We ran r2SCAN meta-GGA on Pd7Cu3 intermetallic in No. 12 and found that its average Pd Bader charge is -0.12 e and its average Cu Bader charge is 0.29 e.